Simulation summary

| Formula | Symmetry | Functional | Result |
|---|---|---|---|
| Ba3Sr3Ca | P63/m | r²SCAN | E_f -0.04 eV per atom |
| triclinic PdC10N2H10Cl6 | P-1 | r2SCAN+rVV10 | d_NN(N–H) 1.03 angstrom; d_NN(H–C) 1.08 angstrom; minimum C–C interatomic distance 1.37 angstrom; d_NN(C–Cl) 1.72 angstrom; d_NN(H–Cl) 2.20 angstrom; d_NN(Pd–Cl) 2.32 angstrom |
| trigonal RbGa(SeO4)2 | P-3 | r²SCAN | in-plane electron effective mass m*_ab 0.54 m_e; m_e* along c 0.78 m_e |
| K2NaIrF6 | Fm-3m | r²SCAN | volume 14.7 Å³/atom |
| monoclinic TlBS3 | P21/c | HSE06 | computed minimum direct energy gap 2.80 eV; computed band gap in the presence of spin-orbit coupling 2.46 eV; computed E_g^dir (with SOC) 2.68 eV |
| rhombohedral SrLa2Mg9 | R-3m | r²SCAN | electric field gradient V_zz at La -5.14 ×10²¹ V/m²; η_Q(La) 0.00; absolute value of eQV_zz/h at the lanthanum nucleus 25.6 MHz; highest nuclear quadrupole resonance frequency of lanthanum 5.49 MHz |
| monoclinic Mg2NiSbO6 | P21/m | r2SCAN+U | mean Mg Bader volume 4.9 Å3; mean Ni Bader volume 7.8 Å3; mean Sb Bader volume 8.7 Å3; mean O Bader volume 12.4 Å3 |
| tetragonal Nb5Sn2Ge | I4/mcm | r²SCAN | average Bader charge of Nb 0.61 e; average Bader charge of Sn -0.98 e; average Bader charge of Ge -1.07 e |
| monoclinic Pd8InAl2 | C2/m | r²SCAN | Im ε_inter at ħω = 0.5 eV 61; Im ε_inter at ħω = 0.75 eV 37; Im ε_inter at ħω = 1 eV 26; Im ε_inter at ħω = 1.25 eV 25; Im ε_inter at ħω = 1.5 eV 20; Im ε_inter at ħω = 2 eV 15 |
| monoclinic Ag2Sc2NpSe6 | C2/m | r2SCAN+rVV10 shifted to the HSE06 gap | static refractive index n(0) 2.83; optical permittivity ε_opt 8.03; real part of the complex refractive index at 589 nm 3.38; Δn(λ → ∞) 0.187; birefringence Δn at 589 nm 0.467; threshold energy for direct absorption of 1 per micrometer 1.97 eV |
| orthorhombic ScSbTe3 | Pnma | r2SCAN+rVV10 | electron effective mass m_n* (density of states) 1.1 m_e; CB effective density of states at 300 K 3e+19 per cm³; ΔE to next CB 0.00 eV; m_h 0.78 m_e; density-of-states mass m_d* for holes 1.2 m_e; effective density of states at the valence band edge at 300 K 3.3e+19 per cm³ |
| tetragonal La2CoGaSb | P4/mmm | r2SCAN+rVV10 | antimony 5p occupation number per atom 3.7; antimony 5p band centre (filled states only, Fermi level at zero) -2.19 eV |
| monoclinic Th2Mn2Si2C | C2/m | r²SCAN | net magnetic moment μ 0.00 Bohr magnetons per atom |
| C20H18N4O15P2V4 | P-1 | r2SCAN+rVV10 | electron effective mass m_n* (density of states) 20 m_e; CB effective density of states at 300 K 2.2e+21 per cm³; energy distance to the next-lowest conduction band with the same spin orientation 0.32 eV; m_h 46 m_e; hole eff. mass (in-plane) 31 m_e; density-of-states mass m_d* for holes 14 m_e |
| monoclinic Na2PbPaCl8 | P2/m | r2SCAN+rVV10 | volume 28.8 Å³/atom |
| trigonal La2YSb3 | P-3m1 | r2SCAN+rVV10 | σ_abs/V for a small spherical nanoparticle in water at λ = 400–700 nm 12 μm²/μm³; σ_abs/V for a small spherical nanoparticle in water at λ = 700–1350 nm 4.8 μm²/μm³ |